With r2SCAN + SOC, we obtain for AgInP₂Se₆ (P-31c, No. 163) (remark: The undoped crystal's own electrons and holes change the coefficient by 10 μV/K or more up to 10¹⁹ per cm³ at 900 K, and the second set's often at heavier doping and lower temperature too. Those values hang on the gap, and on giving electrons and holes the same relaxation time. r2SCAN usually makes a gap too narrow. HSE06 gives these bands a gap of 1.42 eV) a σ/τ (undoped, 600 K) of 0.0011 ×10¹⁸ per Ω m s and a σ/τ (undoped, 900 K) of 0.038 ×10¹⁸ per Ω m s. Calculations on Ca₄In₂N (I4₁/amd, No. 141) with HSE06 + SOC yield a σ/τ (undoped, 300 K) of 160 ×10¹⁸ per Ω m s, a σ/τ (undoped, 600 K) of 160 ×10¹⁸ per Ω m s and a σ/τ (undoped, 900 K) of 150 ×10¹⁸ per Ω m s. Calculations on Ba₃Hf₂Se₇ (I4/mmm, No. 139) with HSE06 + SOC yield a σ/τ (undoped, 600 K) of 0.00093 ×10¹⁸ per Ω m s and a σ/τ (undoped, 900 K) of 0.037 ×10¹⁸ per Ω m s. Calculations on TlMo₃Te₃ (P6₃/m, No. 176) with r2SCAN + SOC (remark: The undoped crystal's own electrons and holes change the coefficient by 10 μV/K or more up to 10²⁰ per cm³ at 300 K, up to 10²⁰ at 600 K and up to 10²⁰ at 900 K, and the second set's often at heavier doping and lower temperature too. Those values, of which some even have their sign reversed, hang on the overlap, and on giving electrons and holes the same relaxation time. r2SCAN can close a real gap. HSE06 gives these bands no gap) yield an undoped electrical conductivity over relaxation time along the a axis at 300 K of 1.2 ×10¹⁸ per Ω m s, an undoped electrical conductivity over relaxation time along the a axis at 600 K of 1.3 ×10¹⁸ per Ω m s, an undoped electrical conductivity over relaxation time along the a axis at 900 K of 1.3 ×10¹⁸ per Ω m s, an intrinsic c-axis conductivity normalised by the relaxation time τ at 300 K of 120 ×10¹⁸ per Ω m s, an intrinsic c-axis conductivity normalised by the relaxation time τ at 600 K of 130 ×10¹⁸ per Ω m s and an intrinsic c-axis conductivity normalised by the relaxation time τ at 900 K of 140 ×10¹⁸ per Ω m s. With r2SCAN + SOC, we obtain for RhB (P63/mmc) (remark: The undoped crystal's own electrons and holes change the coefficient by 10 μV/K or more up to 10²¹ per cm³ at 300 K, up to 10²¹ at 600 K and up to 10²¹ at 900 K, and the second set's often at heavier doping and lower temperature too. Those values hang on the overlap, and on giving electrons and holes the same relaxation time. r2SCAN can close a real gap. HSE06 gives these bands no gap) an undoped electrical conductivity over relaxation time along the a axis at 300 K of 430 ×10¹⁸ per Ω m s, an undoped electrical conductivity over relaxation time along the a axis at 600 K of 430 ×10¹⁸ per Ω m s, an undoped electrical conductivity over relaxation time along the a axis at 900 K of 430 ×10¹⁸ per Ω m s, an intrinsic c-axis conductivity normalised by the relaxation time τ at 300 K of 560 ×10¹⁸ per Ω m s, an intrinsic c-axis conductivity normalised by the relaxation time τ at 600 K of 560 ×10¹⁸ per Ω m s and an intrinsic c-axis conductivity normalised by the relaxation time τ at 900 K of 560 ×10¹⁸ per Ω m s. Calculations on Ca4SbAsO (I4mm) with r2SCAN + SOC yield an undoped electrical conductivity over relaxation time along the a axis at 900 K of 0.0012 ×10¹⁸ per Ω m s and an intrinsic c-axis conductivity normalised by the relaxation time τ at 900 K of 0.00027 ×10¹⁸ per Ω m s. With HSE06 + SOC, we obtain for Cd3ZnTe4 (P-43m) a σ/τ (undoped, 900 K) of 0.00069 ×10¹⁸ per Ω m s. With r2SCAN + SOC, we obtain for Ag₂PdF₆ (P4₂/mnm, No. 136) (remark: The undoped crystal's own electrons and holes change the coefficient by 10 μV/K or more up to 10¹⁸ per cm³ at 600 K and up to 10²⁰ at 900 K, and the second set's often at heavier doping and lower temperature too. Those values, of which some even have their sign reversed, hang on the gap, and on giving electrons and holes the same relaxation time. r2SCAN usually makes a gap too narrow. HSE06 gives these bands a gap of 1.92 eV; The holes are so heavy that they may hop rather than move in bands, which the calculation assumes) an undoped electrical conductivity over relaxation time along the a axis at 600 K of 0.0030 ×10¹⁸ per Ω m s, an undoped electrical conductivity over relaxation time along the a axis at 900 K of 0.099 ×10¹⁸ per Ω m s, an intrinsic c-axis conductivity normalised by the relaxation time τ at 600 K of 0.00015 ×10¹⁸ per Ω m s and an intrinsic c-axis conductivity normalised by the relaxation time τ at 900 K of 0.0055 ×10¹⁸ per Ω m s. With HSE06 + SOC, we obtain for GeRuSe (Pmn2₁, No. 31) an undoped electrical conductivity over relaxation time along the a axis at 600 K of 0.00020 ×10¹⁸ per Ω m s, an undoped electrical conductivity over relaxation time along the a axis at 900 K of 0.017 ×10¹⁸ per Ω m s, a b-axis electrical conductivity per relaxation time σ/τ of the undoped material at 600 K of 0.00023 ×10¹⁸ per Ω m s, a b-axis electrical conductivity per relaxation time σ/τ of the undoped material at 900 K of 0.018 ×10¹⁸ per Ω m s, an intrinsic c-axis conductivity normalised by the relaxation time τ at 600 K of 0.00017 ×10¹⁸ per Ω m s and an intrinsic c-axis conductivity normalised by the relaxation time τ at 900 K of 0.013 ×10¹⁸ per Ω m s. With HSE06 + SOC, we obtain for Zn₂PdO₄ (Imma, No. 74) a σ/τ (undoped, 900 K) of 0.00056 ×10¹⁸ per Ω m s. Calculations on GaAlSb₂ (R3m, No. 160) with HSE06 + SOC yield a σ/τ (undoped, 600 K) of 0.0010 ×10¹⁸ per Ω m s and a σ/τ (undoped, 900 K) of 0.028 ×10¹⁸ per Ω m s. Calculations on hP12-tungsten diboride (P6₃/mmc, No. 194) with r2SCAN + SOC (remark: The undoped crystal's own electrons and holes change the coefficient by 10 μV/K or more up to 10²¹ per cm³ at 300 K, up to 10²¹ at 600 K and up to 10²¹ at 900 K, and the second set's often at heavier doping and lower temperature too. Those values, of which some even have their sign reversed, hang on the overlap, and on giving electrons and holes the same relaxation time. r2SCAN can close a real gap) yield an undoped electrical conductivity over relaxation time along the a axis at 300 K of 520 ×10¹⁸ per Ω m s, an undoped electrical conductivity over relaxation time along the a axis at 600 K of 520 ×10¹⁸ per Ω m s, an undoped electrical conductivity over relaxation time along the a axis at 900 K of 520 ×10¹⁸ per Ω m s, an intrinsic c-axis conductivity normalised by the relaxation time τ at 300 K of 860 ×10¹⁸ per Ω m s, an intrinsic c-axis conductivity normalised by the relaxation time τ at 600 K of 870 ×10¹⁸ per Ω m s and an intrinsic c-axis conductivity normalised by the relaxation time τ at 900 K of 870 ×10¹⁸ per Ω m s.